First-principles data

LiAgMgS2 (P3m1) by DFT (r2SCAN) → density-of-states mass of the electrons 0.23 mₑ, electron mass in the lightest direction 0.18 mₑ, electron mass in the heaviest direction 0.27 mₑ, electrons' distance to the next band at their edge 2.74 eV, density-of-states mass of the holes 4.14 mₑ, hole mass in the lightest direction 0.59 mₑ
HfLiRbSe3 (Cmcm) by r²SCAN+rVV10 → density-of-states mass of the electrons 2.10 mₑ, electron mass in the lightest direction 0.32 mₑ, electron mass in the heaviest direction 18.24 mₑ, electrons' distance to the next band at their edge 0.81 eV, density-of-states mass of the holes 0.70 mₑ, hole mass in the lightest direction 0.20 mₑ
Cu4SrBaO4 (I-4m2) by DFT (r2SCAN) → density-of-states mass of the electrons 0.43 mₑ, electron mass in the lightest direction 0.32 mₑ, electron mass in the heaviest direction 0.84 mₑ, electrons' distance to the next band at their edge 0.30 eV, density-of-states mass of the holes 8.27 mₑ, hole mass in the lightest direction 2.96 mₑ
Tl2BaS2 (R-3m) by r²SCAN+rVV10 → density-of-states mass of the electrons 1.73 mₑ, electron mass in the lightest direction 0.46 mₑ, electron mass in the heaviest direction 0.82 mₑ, electrons' distance to the next band at their edge 0.59 eV, density-of-states mass of the holes 0.41 mₑ, hole mass in the lightest direction 0.33 mₑ
GaAsCl (P-3m1) by r²SCAN+rVV10 → density-of-states mass of the electrons 0.48 mₑ, electron mass in the lightest direction 0.11 mₑ, electrons' distance to the next band at their edge 1.01 eV, density-of-states mass of the holes 1.61 mₑ, hole mass in the lightest direction 0.43 mₑ, hole mass in the heaviest direction 14.97 mₑ
RhPtSBr5 (P-1) by r²SCAN+rVV10 → density-of-states mass of the electrons 3.91 mₑ, electron mass in the lightest direction 0.69 mₑ, electron mass in the heaviest direction 25.2 mₑ, electrons' distance to the next band at their edge 0.34 eV, density-of-states mass of the holes 3.16 mₑ, hole mass in the lightest direction 1.77 mₑ
FeLa2N3 (Immm) by DFT (r2SCAN) → density-of-states mass of the electrons 1.46 mₑ, electron mass in the lightest direction 0.25 mₑ, electron mass in the heaviest direction 2.64 mₑ, electrons' distance to the next band at their edge 0.37 eV, density-of-states mass of the holes 3.42 mₑ, hole mass in the lightest direction 0.88 mₑ
lithium metasilicate (Li2SiO3) (Cmc21) by DFT (r2SCAN) → density-of-states mass of the electrons 0.56 mₑ, electron mass in the lightest direction 0.52 mₑ, electron mass in the heaviest direction 0.63 mₑ, electrons' distance to the next band at their edge 3.50 eV, density-of-states mass of the holes 4.78 mₑ, hole mass in the lightest direction 2.18 mₑ
Tl5Se2Br (I4/mcm) by r²SCAN+rVV10 → density-of-states mass of the electrons 0.24 mₑ, electron mass in the lightest direction 0.18 mₑ, electron mass in the heaviest direction 0.28 mₑ, electrons' distance to the next band at their edge 0.58 eV, density-of-states mass of the holes 0.27 mₑ, hole mass in the lightest direction 0.16 mₑ
HgAgSI (Pmma) by r²SCAN+D4 → density-of-states mass of the electrons 0.28 mₑ, electrons' least distance to the next band, among the states near their edge 0.70 eV, electron mass in the lightest direction 0.25 mₑ, electron mass in the heaviest direction 0.37 mₑ, electrons' distance to the next band at their edge 0.80 eV, density-of-states mass of the holes 3.71 mₑ
AuAgI2 (I-42d) by r²SCAN+rVV10 → density-of-states mass of the electrons 0.13 mₑ, electron mass in the lightest direction 0.13 mₑ, electron mass in the heaviest direction 0.14 mₑ, electrons' distance to the next band at their edge 2.47 eV, density-of-states mass of the holes 1.79 mₑ, hole mass in the lightest direction 0.71 mₑ
TlCaYSe3 (Imm2) by r²SCAN+rVV10 → density-of-states mass of the electrons 1.69 mₑ, electron mass in the lightest direction 0.48 mₑ, electron mass in the heaviest direction 1.26 mₑ, electrons' distance to the next band at their edge 0.79 eV, density-of-states mass of the holes 1.89 mₑ, hole mass in the lightest direction 0.12 mₑ
CrCsH3 (I4/mcm) by r²SCAN+rVV10 → density-of-states mass of the electrons 5.05 mₑ, electron mass in the lightest direction 0.48 mₑ, electron mass in the heaviest direction 3.38 mₑ, electrons' distance to the next band at their edge 0.03 eV, density-of-states mass of the holes 15.42 mₑ, hole mass in the lightest direction 1.06 mₑ
SiPCl (R3m) by r²SCAN+rVV10 → density-of-states mass of the electrons 2.10 mₑ, electron mass in the lightest direction 0.23 mₑ, electron mass in the heaviest direction 2.84 mₑ, electrons' distance to the next band at their edge 0.51 eV, density-of-states mass of the holes 2.43 mₑ, hole mass in the lightest direction 0.46 mₑ
Sr2OI2 (Ibam) by r²SCAN+rVV10 → density-of-states mass of the electrons 0.52 mₑ, electron mass in the lightest direction 0.41 mₑ, electron mass in the heaviest direction 0.84 mₑ, electrons' distance to the next band at their edge 1.42 eV, density-of-states mass of the holes 3.16 mₑ, hole mass in the lightest direction 0.84 mₑ
SnSrN2 (I-42d) by DFT (r2SCAN) → density-of-states mass of the electrons 0.26 mₑ, electron mass in the lightest direction 0.22 mₑ, electron mass in the heaviest direction 0.30 mₑ, electrons' distance to the next band at their edge 2.68 eV, density-of-states mass of the holes 1.45 mₑ, hole mass in the lightest direction 0.45 mₑ
Bi3O2S3 (I4/mmm) by r²SCAN+rVV10 → density-of-states mass of the electrons 1.14 mₑ, electron mass in the lightest direction 0.16 mₑ, electrons' distance to the next band at their edge 0.14 eV, density-of-states mass of the holes 2.19 mₑ, hole mass in the lightest direction 0.72 mₑ, holes' distance to the next band at their edge 0.21 eV
α-germanium telluride by r²SCAN+rVV10 → density-of-states mass of the electrons 0.64 mₑ, electron mass in the lightest direction 0.09 mₑ, electron mass in the heaviest direction 0.33 mₑ, electrons' distance to the next band at their edge 0.30 eV, density-of-states mass of the holes 0.87 mₑ, hole mass in the lightest direction 0.16 mₑ [experiment: hole mass 0.3 m_e (2e+20 carriers per cm³, density-of-states)]
InHg3Se4Br (P1) by r²SCAN+rVV10 → density-of-states mass of the electrons 0.15 mₑ, electron mass in the lightest direction 0.12 mₑ, electron mass in the heaviest direction 0.20 mₑ, electrons' distance to the next band at their edge 2.28 eV, density-of-states mass of the holes 0.60 mₑ, hole mass in the lightest direction 0.18 mₑ
tetragonal SZO (I4/mcm) by DFT (r2SCAN) → density-of-states mass of the electrons 1.60 mₑ, electron mass in the lightest direction 0.50 mₑ, electron mass in the heaviest direction 0.89 mₑ, electrons' distance to the next band at their edge 0.00 eV, density-of-states mass of the holes 8.02 mₑ, hole mass in the lightest direction 1.68 mₑ
InZn2SbO6 (R3) by DFT (r2SCAN) → density-of-states mass of the electrons 0.23 mₑ, electron mass in the lightest direction 0.23 mₑ, electron mass in the heaviest direction 0.24 mₑ, electrons' distance to the next band at their edge 4.57 eV, density-of-states mass of the holes 8.28 mₑ, hole mass in the lightest direction 3.31 mₑ
BaTe (Pm-3m) by r²SCAN+rVV10 → density-of-states mass of the electrons 0.74 mₑ, electron mass in the lightest direction 0.35 mₑ, electron mass in the heaviest direction 0.35 mₑ, electrons' distance to the next band at their edge 0.00 eV, density-of-states mass of the holes 0.90 mₑ, hole mass in the lightest direction 0.33 mₑ
In2Li2GeSe6 (Cc) by r²SCAN+rVV10 → density-of-states mass of the electrons 0.34 mₑ, electron mass in the lightest direction 0.33 mₑ, electron mass in the heaviest direction 0.36 mₑ, electrons' distance to the next band at their edge 0.49 eV, density-of-states mass of the holes 1.70 mₑ, hole mass in the lightest direction 0.94 mₑ
Mg2InO5B (Pbam) by DFT (r2SCAN) → density-of-states mass of the electrons 0.39 mₑ, electron mass in the lightest direction 0.36 mₑ, electron mass in the heaviest direction 0.42 mₑ, electrons' distance to the next band at their edge 1.44 eV, density-of-states mass of the holes 5.44 mₑ, hole mass in the lightest direction 2.74 mₑ
CdSiP2 (I-42d) by r²SCAN+rVV10 → density-of-states mass of the electrons 0.37 mₑ, electron mass in the lightest direction 0.29 mₑ, electron mass in the heaviest direction 0.63 mₑ, electrons' distance to the next band at their edge 0.68 eV, density-of-states mass of the holes 0.43 mₑ, hole mass in the lightest direction 0.32 mₑ [experiment: hole mass 0.7 m_e (chalcopyrite)]
Ga2MgGe2O8 (Cmce) by DFT (r2SCAN) → density-of-states mass of the electrons 0.30 mₑ, electron mass in the lightest direction 0.27 mₑ, electron mass in the heaviest direction 0.33 mₑ, electrons' distance to the next band at their edge 3.34 eV, density-of-states mass of the holes 9.45 mₑ, hole mass in the lightest direction 0.90 mₑ
SrZnInP2 (R-3m) by DFT (r2SCAN) → density-of-states mass of the electrons 0.442 mₑ, electron mass in the lightest direction 0.156 mₑ, electron mass in the heaviest direction 6.051 mₑ, electrons' distance to the next band at their edge 0.59 eV, density-of-states mass of the holes 0.364 mₑ, hole mass in the lightest direction 0.126 mₑ
CuTlO (I-4m2) by DFT (r2SCAN) → density-of-states mass of the electrons 0.79 mₑ, electron mass in the lightest direction 0.444 mₑ, electron mass in the heaviest direction 0.68 mₑ, electrons' distance to the next band at their edge 0.92 eV, density-of-states mass of the holes 3.842 mₑ, hole mass in the lightest direction 1.586 mₑ
SnSr3Se4 (R3m) by r²SCAN+rVV10 → density-of-states mass of the electrons 0.28 mₑ, electron mass in the lightest direction 0.21 mₑ, electron mass in the heaviest direction 0.35 mₑ, electrons' distance to the next band at their edge 0.16 eV, density-of-states mass of the holes 0.15 mₑ, hole mass in the lightest direction 0.14 mₑ
chalcopyrite ZnSiAs2 (I-42d) by r²SCAN+rVV10 → density-of-states mass of the electrons 0.58 mₑ, electron mass in the lightest direction 0.29 mₑ, electron mass in the heaviest direction 0.56 mₑ, electrons' distance to the next band at their edge 0.36 eV, density-of-states mass of the holes 0.40 mₑ, hole mass in the lightest direction 0.29 mₑ
TlLaCd3Se5 (R3m) by r²SCAN+rVV10 → density-of-states mass of the electrons 0.20 mₑ, electron mass in the lightest direction 0.19 mₑ, electron mass in the heaviest direction 0.25 mₑ, electrons' distance to the next band at their edge 0.83 eV, density-of-states mass of the holes 2.18 mₑ, hole mass in the lightest direction 0.48 mₑ
Mn2SbBr (R-3m) by r²SCAN+rVV10 → density-of-states mass of the electrons 0.83 mₑ, electron mass in the lightest direction 0.39 mₑ, electron mass in the heaviest direction 0.43 mₑ, electrons' distance to the next band at their edge 0.59 eV, density-of-states mass of the holes 2.14 mₑ, hole mass in the lightest direction 0.63 mₑ